Computed values

Bi3S3Se2 (I4/mmm, No. 139) was studied in r²SCAN+D3(BJ) (remark: doubtful: this method may have relaxed the cell to another structure than the given one), where its frequency of the lowest Γ-point optical mode (negative values denote imaginary frequencies) equals -178.8 cm⁻¹.

Within r2SCAN meta-GGA, NiSn4 (I4/mmm, No. 139) (+2.4% biaxial strain parallel to (001), zero out-of-plane strain) is found to have a mean NN distance of 2.737 angstrom, a shortest Sn–neighbor distance in the first coordination shell of 2.737 angstrom and a longest Sn–X distance (X = first-shell neighbor) of 3.175 angstrom.

Within vdW-DF3-opt2, Nb3W (Pm-3n, No. 223) (strained +3.38% in shear between [001] and [110]) is found to have an average DOS within approximately ±0.2 eV of the Fermi level of 1.209 states/eV per atom, an E(ε) − E(0) of 0.155 meV/atom and a shear stress of 0.236 GPa.

ScIn2GaN4 (C2/m, No. 12) (+1.5% (010) biaxial strain) was studied in r2SCAN meta-GGA, where its longest Ga–X distance (X = first-shell neighbor) equals 2.280 angstrom and its out-of-plane strain normal to (010) equals -0.816 %.